Calculated properties

| Compound | Space group | Case | Method | Remark | Result |
|---|---|---|---|---|---|
| aqueous-phase scission of the tantalum–oxygen bond in TaO(OH)2-OTaO(OH)2 (a molecular model for Ta2O5) by the F⁻ ion | - | 3 extra explicit H2O, [etchant] = 1 M, incoming ligand coordinates to the metal first | ωB97M-V/SMD//B3LYP-D4 | this method missed its lab check; includes the metal's uptake of water; the metal may hold too few waters; forms with a further bridge, which can be much lower, were left out | ΔE_elec of the reactant complex vs. separated reactants -146.8 kJ/mol; E_el(TS1, Ta-F formation) − E_el(separated reactants) -142.9 kJ/mol; electronic energy change from separated reactants to the intermediate in which the metal has gained a ligand other than water and the bond is still intact -184.8 kJ/mol; electronic energy of the tantalum–oxygen bond cleavage transition state (TS2) referenced to the infinitely separated reactants -118.2 kJ/mol; electronic energy of the post-reaction complex with respect to the separated reactants -150.5 kJ/mol |
| the aqueous cleavage of the Si-Si bond of SiH2(OH)-Si(SiH3)2GeH3 (a cluster model of SiGe) by HF2⁻ | - | 3 further explicit waters, etchant at 1 mol/L, associative path | ωB97M-V/SMD//B3LYP-D4 | this method missed its lab check; rough, as its top isn't a saddle | gas-phase electronic energy term in the Gibbs free energy barrier ΔG‡ at 25 °C 48.0 kJ/mol; implicit solvation term in ΔG‡ (25 °C) -28.8 kJ/mol; ZPE correction to the activation free energy at 25 °C 5.7 kJ/mol; ΔH‡_thermal (25 °C, excl. ZPE) 3.4 kJ/mol; entropic barrier −TΔS‡ at 25 °C 46.4 kJ/mol |
| Al on W's site in amorphous W50Si20N30 | - | mean over sites | RPBE on r2SCAN geometries | not checked against measurements; a learned potential made the glass | substitutional energy with respect to bulk aluminum and bulk tungsten -0.30 eV |
| layered hexagonal AlN co-doped with 8.33 cat% B and 8.33 cat% Lu, held flat | - | zero stress, one Al40B4Lu4N48 special quasirandom structure (SQS) | r2SCAN+rVV10 | - | mean Bader charge on Al atoms 2.52 e; mean Bader charge on B atoms 2.21 e; mean Bader charge on Lu atoms 1.92 e; mean Bader charge on N atoms -2.44 e |
| hcp ruthenium | - | - | rev-vdW-DF2 | - | closest Ru–Ru separation 2.649 Å |
| two-atom system of uncharged V and Lu in free space | - | energetically most favorable electronic state identified | scalar-relativistic r2SCAN | - | highest occupied molecular orbital (HOMO) energy at r = 0.3 Å -5.13 eV; highest occupied molecular orbital (HOMO) energy at r = 0.35 Å -6.19 eV; highest occupied molecular orbital (HOMO) energy at r = 0.4 Å -5.94 eV; highest occupied molecular orbital (HOMO) energy at r = 0.45 Å -5.81 eV; highest occupied molecular orbital (HOMO) energy at r = 0.5 Å -5.57 eV; highest occupied molecular orbital (HOMO) energy at r = 0.6 Å -5.18 eV |
| gas-phase dissociative electron attachment e⁻ + Co(CO)(NO)(SMe2) → Co(NO)(SMe2)⁻ + CO | - | - | B2GP-PLYP-D3(BJ)//ωB97X-D3(BJ) | not checked against measurements | minimum energy thermochemically required for the reaction at 0 K 1.70 eV |
| F adatom on H-terminated Ge(110) (one H per top-layer Ge atom) | - | 0.74 adsorbates per nm² | r2SCAN+rVV10 | at best metastable, as a reacted form is lower in r2SCAN+rVV10; a bond of the surface opens | q_ads (Bader, net) -0.73 e; vacuum-level change caused by the adsorbate 0.47 eV; size of the Hirshfeld-partitioned spin moment on the adsorbed species 0.02 μB |
| Ga dangling bond (back-bonds to two As and one O) near Al2O3 on In0.5Ga0.5As(001) with a cation-terminated surface | - | 0.4 Å into In0.5Ga0.5As from interface 1 (cation-terminated top (001) face of In0.5Ga0.5As, in contact with Al2O3) | hybrid DFT (HSE06) | one site in one model; this method failed its lab check on Si and SiC | effective correlation energy U_eff at charge state 0 0.10 eV |
| C_Si substitution at the Σ11 (113)[1-10] STGB in CaF2-type CoSi2 | - | 2.13 solute atoms/nm² | r2SCAN + Landauer transport | this method missed its lab check on pure metals' clean boundaries | solute-induced increase in specific grain boundary resistance 0.14 fΩ m²; areal resistance 2.11 fΩ m²; R̄ 62.8 %; Landauer G/A 0.2984 ×10¹⁵ S/m² |
| exit-channel complex of the gas-phase AlCl3 + AlH3 → AlHCl2 + AlH2Cl ligand exchange | - | spin multiplicity 1 | PBE0-D3(BJ)//ωB97X-D3(BJ) | not checked against measurements | enthalpy at 298 K with respect to the infinitely separated reactants -149.4 kJ/mol |
| bare Si0.5Ge0.5(100), with buckled dimers (p(2×2)) | - | removal of one surface atom as Si(g), simulation cell with a 1.23 nm² cross-section parallel to the surface | rev-vdW-DF2//r2SCAN+rVV10 | not checked against measurements; an upper bound; one random arrangement of the alloy | energy required for removal at the least strongly held site found, any ligands being taken from the surface 5.21 eV |
| ion-pair production in the gas phase (e + Hf(SH)3 → Hf(SH)2⁺ + SH⁻ + e) | - | - | PBE0-D3(BJ)//ωB97X-D3(BJ) | not checked against measurements | minimum energy thermochemically required for the reaction at 0 K 8.75 eV |
| dissociation of adsorbed Al(CH3)3 into adsorbed Al(CH3)2 and CH3 on mixed Al/Co-terminated CoAl(110) precovered with 14.3 aluminum atoms per nm² | - | 0.91 nm² of surface per periodic cell | harmonic transition-state theory on RPBE//rev-vdW-DF2 | no saddle, as the path falls straight to the products; may be too fast, as any rise to the separated fragments isn't counted; DFT didn't follow the whole path | log10 of the fraction of gas-phase collisions with the surface that lead to reaction at 300 °C -0.3 |
| monoclinic zirconia | P2_1/c | Ge_Zr, lowest formation energy configuration for each q | DD-r2SCAN | not checked against measurements | relaxation volume of the defect with charge +1, electron chemical potential at the VBM -4.6 Å³; V_rel (q = +1, E_F = CBM) -4.3 Å³ |
| amorphous SiO2 with 4.1 OH per nm² | - | N atom (in a molecule with no bond to the surface; bonded to H, C and Si; accepting an H bond from O) of intact adsorbed SiH2(NHtBu)2, coverage 0.69 per nm² | r2SCAN ΔSCF on r2SCAN+rVV10 geometries | not checked against measurements; one small patch, and a learned potential made the glass; the surface is metastable, as it has a lower form | core-level N 1s binding-energy shift (relative to N bonded to H, C and Si in gaseous SiH2(NHtBu)2) 0.38 eV; initial-state part of the N 1s shift (relative to N bonded to H, C and Si in gaseous SiH2(NHtBu)2) 1.15 eV; final-state (screening) part of the N 1s shift (relative to N bonded to H, C and Si in gaseous SiH2(NHtBu)2) -0.77 eV |